First-principles data

According to ωB97M-V//ωB97X-D3(BJ), gaseous SiBr2I (name: dibromoiodosilyl radical) has a Si 3s contribution to the orbital occupied by the extra electron at the optimized anion geometry of 26 %, a Si 3p contribution to the orbital occupied by the extra electron at the optimized anion geometry of 26 %, a Br 4p contribution to the orbital occupied by the extra electron at the optimized anion geometry of 26 %, an I 5p contribution to the orbital occupied by the extra electron at the optimized anion geometry of 21 % and a r_rms of the extra electron's orbital in the relaxed anion of 2.3 Å.
At the B2GP-PLYP-D3(BJ)//ωB97X-D3(BJ) level, the gas-phase ion-pair formation e⁻ + AlH(NEtMe2) → AlH⁻ + NEtMe2⁺ + e⁻ (remark: not checked against measurements) shows a thermochemical threshold at 0 K of 8.19 eV.
At the HISS level, Mo on Si's site in 4H-SiC [P63mc] (on the quasi-cubic site of Si, net spin 1 μB at charge +1 and 2 μB at charge 0) (remark: this method missed its lab check) shows a (+1/0) charge transition level above the VBM of 1.30 eV and a (+1/0) charge transition level below the CBM of 2.38 eV.
At the DFT-HSE06 level, Ga [#63] (DFT-r2SCAN optimised structure, a0 < c0 < b0) (remark: the lattice has imaginary phonons at 295 K in one or more functionals) shows a product of bulk resistivity and electron mean free path for current along a, with constant mean free path of 8.17 ×10⁻¹⁶ Ω m², a (ρ₀λ)_b, constant mean free path of 8.11 ×10⁻¹⁶ Ω m², a ρ₀λ product along c (constant mean free path approximation) of 5.58 ×10⁻¹⁶ Ω m² and a resistivity times electron mean free path (same λ for all states, from the directional mean of the conductivity) of 7.06 ×10⁻¹⁶ Ω m².
At the B3LYP-D4/C-PCM with no outer waters level, the [CoF₄(OH)(H₂O)]²⁻ dianion in the aqueous phase (S = 0 state in an octahedral environment) shows a smallest bond length between Co and F of 1.874 Å, a longest bonded Co–F distance of 1.885 Å, a Co–OH distance of 1.865 Å and a length of the Co–O(aqua) bond of 2.030 Å.
According to RPBE at r²SCAN's lattice, a Si-on-Hf substitution (SiHf) in monoclinic HfO₂ (charge 0, C1 symmetry, local vibrational mode: the 2nd highest of 2, mainly a stretch of O-Si) (remark: its lab check passed, but had no case like this; may lie within the host's longitudinal optical band) has a harmonic vibrational frequency of 822 1/cm.
According to HISS, O vacancy in amorphous In–Ga–Zn–O with a cation ratio In:Ga:Zn of 1:1:2 (simulation cell of 162 atoms, sample ID 3) (remark: a learned potential made the glass; not checked against measurements) has a trap depth below EC of the (+2/0) level, with the energetically preferred site taken for each charge of -0.02 eV.
At the r²SCAN-D4//ωB97X-D3(BJ) level, the gas-phase dissociative electron attachment e⁻ + N2F4 → NF2⁻ + NF2 (parent molecule: tetrafluorohydrazine) (remark: not checked against measurements) shows a thermochemical threshold at 0 K of -0.26 eV.